Computed values

* amorphous In-Ga-Zn oxide (In:Ga:Zn = 3:1:2), O atom (neighbours Ga at 1.86 Å (which has 4 O), In at 2.11 Å (5 O), In at 2.22 Å (5 O); 3.56 Å from the defect) at an O vacancy holding one H (charge -1; as H on metal; the missing O was bonded to 4 In; nearest metals In at 1.9 Å, In at 2.0 Å, In at 2.3 Å, In at 2.3 Å and Ga at 3.5 Å): r2SCAN ΔSCF (remark: not checked against measurements; a learned potential made the glass; metals trap two of the electrons, and in HSE06 such forms are almost never as stable as charge +1; without the cell's charged background, about 0.2 eV higher per unit of positive charge) O 1s core-level shift (CLS) from the mean O binding energy in the pristine film -0.37 eV
* bare NiSi(010), in the setting Pnma, whose b is the shortest axis, etch step Cl2(g) → Cl (on 1 Si) + Cl (on 2 Ni) (Cl2 breaking its Cl-Cl bond), 1.13 nm² cell: rev-vdW-DF2//r2SCAN+rVV10 (remark: not checked against measurements; the surface is metastable, as it has a lower form) product energy with respect to the separated reactants -4.07 eV
* antiparallel SnS2/GaSe heterobilayer with AbbA CbA stacking (SnS2 on top), stacking sequence read from the bottom up, capital letters denote anions, lattice-matched by strain: rev-vdW-DF2 (remark: not checked against measurements) electrostatic potential jump from the vacuum below to the vacuum above -143.2 mV, interlayer shear frequency ωS in the rigid-layer model 17.7 cm⁻¹, interlayer breathing mode frequency in the rigid-layer approximation 28.0 cm⁻¹
* adsorbed CH3CCHCCH2 on Al/Co-terminated CoAl(110): optB88-vdW//rev-vdW-DF2 (remark: the same calculation in rev-vdW-DF2 missed its lab check) ΔE_form (ref. CH4(g) and H2(g)) 4.56 eV
* CH4/C49-TiSi2(021) (Si-terminated, a < c < b): RPBE//rev-vdW-DF2 (remark: the same calculation in rev-vdW-DF2 missed its lab check) ΔE_ads (negative for stable adsorption) 0.05 eV
* Cu2O(100) with 5.6 bridging OH per nm² (a model of copper's native oxide), MoCl5 adsorbed on a full inhibitor layer of butylphosphonic acid (bound by BuPO3H2 + OH* → PC4H10O3* + H2O; 5.6 per nm²), 1.43 nm² cell: transition-state theory on HSE06-D3(BJ)//r2SCAN+rVV10 (remark: not checked against measurements; its electronic state is in doubt; the adsorbed precursor is ionized, so this holds only at about one per cell; with estimated vibrations) log10 of the rate coefficient for molecular desorption in s⁻¹ at 250 °C 12.4
* gas-phase silylation Rh(C2H4)2(acac) + Si2H6 → Rh(C2H4)2(SiH3) + SiH3OC(CH3)(CHC(CH3)(O)), acac: acetylacetonate: transition-state theory with Eckart tunneling on PW6B95-D3(BJ)//ωB97X-D3(BJ) (remark: not checked against measurements; a far lower saddle may exist; the pair may be trapped as a complex) log10(k∞/cm³ molecule⁻¹ s⁻¹) at 100 °C -21.7, log10(k∞/cm³ molecule⁻¹ s⁻¹) at 200 °C -20.2, log10(k∞/cm³ molecule⁻¹ s⁻¹) at 300 °C -19.3, log10(k∞/cm³ molecule⁻¹ s⁻¹) at 400 °C -18.6
* otherwise H-terminated Si(110), band of the Ge-H stretch of GeH bonded to Ge and two Si (one mode per cell) at the reacting site after the step SiH2Cl2(g) → SiHCl2* + H* (at two bonded surface atoms (bare Ge and bare Ge)), simulation cell of 1.3 nm²: rev-vdW-DF2 (remark: the product may have lower forms) vibrational frequency in the harmonic approximation 1986 cm⁻¹